Computed values

Task: estimate the r2SCAN meta-GGA result for InTi4C3 (space group R-3m, no. 166).
Answer: formation enthalpy -0.90 eV per atom

Task: estimate the r2SCAN meta-GGA result for WBa2O5 (space group P4mm, no. 99) (remark: without LO-TO splitting).
Answer: highest phonon wavenumber at q = 0 (without LO–TO splitting) 778 cm^-1

Q: What does r2SCAN meta-GGA give for MgAuP (space group F-43m)?
A: The total magnetic moment per atom is 0.00 μ_B/atom.

Q: What does r²SCAN+rVV10 give for MnGeTe2 (space group I41/amd)?
A: The mean atomic volume is 25.2 A^3/atom.

Q: What does r2SCAN meta-GGA give for Ca3C3S (space group Cm, no. 8)?
A: The density is 2.55 g/cm³ and the ΔE vs. competing phases is 77 meV atom⁻¹.

Q: What does r2SCAN meta-GGA give for BeMn2Si2O7 (space group P-421m)?
A: The formation enthalpy is -2.60 eV per atom.

Task: estimate the r2SCAN meta-GGA result for RbHgF3 (space group I4/mcm).
Answer: density 6.25 g/cm³, ΔE vs. competing phases -17 meV atom⁻¹ and atomization energy per atom 2.94 eV per atom

Task: estimate the r2SCAN meta-GGA result for NiLaGe2Si (space group I4mm, no. 107).
Answer: ρ(300 K) 13.5 μΩ cm

Q: What does r2SCAN meta-GGA give for La2RhO2 (space group I4/mmm) (remark: the magnetic order is undecided)?
A: The highest magnetic moment on any atom is 0.18 μ_B, the μ_0M_s is 0.01 T, the unsigned degree of spin polarisation at EF is 12 % and the magnetic energy difference ΔE = E_other − EFM (lowest-energy other order) is 0.7 meV per magnetic atom.

Task: estimate the a fit to the RPA's screening (on r²SCAN's bands) result for In2MgSe2S2 (space group R-3m, no. 166).
Answer: range-separation parameter 1.19 Å⁻¹

Task: estimate the r2SCAN meta-GGA result for GeNbTe (space group Immm, no. 71).
Answer: formation enthalpy -0.40 eV per atom

Task: estimate the r2SCAN meta-GGA result for BeNaN (space group Cmce, no. 64).
Answer: density 2.36 g/cm³, ΔE vs. competing phases -46 meV atom⁻¹ and atomization energy per atom 3.97 eV per atom

Q: What does r2SCAN meta-GGA give for CuNiSrBa (space group P6_3mc, no. 186)?
A: The density is 4.50 g/cm³ and the atomization energy per atom is 3.11 eV per atom.

Q: What does r²SCAN, Reuss's bound at 300 K give for Li2TmZn4 (space group P63/mmc)?
A: The r2SCAN Reuss-averaged bulk modulus at 300 K is 38 GPa.

Task: estimate the DFT (PBE) result for CdPtMg2 (space group Fm-3m, no. 225) (wavelength: 633, thickness: 10).
Answer: lowest principal plasma energy 7.52 eV, reflectance at 633 nm 81 %, LSPR quality factor −ε′/ε″ (λ = 633 nm) 1.52, CIELAB L* 92, a* (CIE 1976 L*a*b*) -2 and yellowness (b*) 7

Task: estimate the r2SCAN meta-GGA result for W2CuYO8 (space group P2/c, no. 13).
Answer: electron band mass 2.72 m_e

Task: estimate the r2SCAN meta-GGA result for AlNaSi3O8 (space group P-4, no. 81).
Answer: high-frequency dielectric constant ε∞ 2.24, minimum optical vibrational frequency 62 cm^-1, max. Gamma-point phonon frequency (incl. LO/TO splitting) 1173 cm^-1 and inverse effective dielectric constant (1/ε∞ − 1/ε_0) 0.231

Q: What does r²SCAN+rVV10 give for CaBa5C12O12N12 (space group P-1, no. 2)?
A: The formation enthalpy is -1.41 eV per atom.

Q: What does r2SCAN meta-GGA give for SnPtSe (space group P2_13, no. 198) (remark: without LO-TO splitting)?
A: The highest phonon wavenumber at q = 0 (without LO–TO splitting) is 207 cm^-1.

Task: estimate the HSE06 hybrid DFT result for Nb2Sn3CdBa6O18 (space group I4mm, no. 107).
Answer: calculated Eg^dir 3.94 eV and calculated band gap with SOC 3.47 eV

Task: estimate the r2SCAN meta-GGA result for NaGe2N3 (space group Imm2, no. 44) (gap: HSE06, wavelength: 589, thickness: 500).
Answer: calculated Kane energy at the minimum direct band gap 1.25 eV

Q: What does r2SCAN meta-GGA give for Sc2CaTe2Br4 (space group C2/m, no. 12)?
A: The formation enthalpy is -1.86 eV per atom.

Task: estimate the DFT (PBEsol) result for RhMg2Sr2 (space group P2_1/m, no. 11).
Answer: total magnetic moment per atom 0.00 μ_B/atom

Q: What does r²SCAN+rVV10 give for Cr2SeS2 (space group C2/m, no. 12)?
A: The density is 4.48 g/cm³, the ΔE vs. competing phases is 42 meV atom⁻¹ and the atomization energy per atom is 4.21 eV per atom.

Task: estimate the r2SCAN meta-GGA result for Nb2CN (space group R-3m, no. 166).
Answer: total magnetic moment per atom 0.00 μ_B/atom

Task: estimate the isotropic Eliashberg theory in PBEsol result for Pt2Th (space group I4/mmm, no. 139).
Answer: isotropic Eliashberg Tc 0.0 K

Task: estimate the r2SCAN meta-GGA result for Y3Sc6Tl2PbC3 (space group P4/mmm).
Answer: α²F-weighted log-average phonon energy from r2SCAN 24.9 meV and λ × mean-squared phonon energy 124 meV²

Task: estimate the PBEsol with the coupling to phonons result for Rh2SrSbAs (space group I4mm, no. 107).
Answer: Sommerfeld constant γ 10.92 mJ/(mol K²)

Q: What does r²SCAN+rVV10 give for SrPuCl4 (space group C2/c) (remark: the magnetic order is undecided)?
A: The highest magnetic moment on any atom is 5.37 μ_B, the μ_0M_s is 0.44 T and the magnetic energy difference ΔE = E_other − EFM (lowest-energy other order) is 0.0 meV per magnetic atom.

Task: estimate the DFT (PBEsol) result for Zr4P3Te2 (space group R-3m).
Answer: calculated E_gap 0.00 eV

Task: estimate the r2SCAN meta-GGA result for AlCuBr4 (space group P-42c, no. 112).
Answer: density 3.87 g/cm³, ΔE vs. competing phases -33 meV atom⁻¹ and atomization energy per atom 3.12 eV per atom

Q: What does r²SCAN, of the electrons alone, at long wavelengths give for tetragonal TaYBa2O6?
A: The RI is 2.065 and the optical anisotropy Δn is 0.009.